Calculated properties

compound, symmetry, functional, result
KF·4H2O, "P21/c, No. 14", r²SCAN+rVV10, hole mass along the b-axis 41 m_e
Ag2Cr2AsS6, "C2/m, No. 12", r2SCAN meta-GGA, hole mass along the b-axis 0.74 m_e; hole effective mass along a 1.4 m_e; out-of-plane hole effective mass (⊥ ab) 48 m_e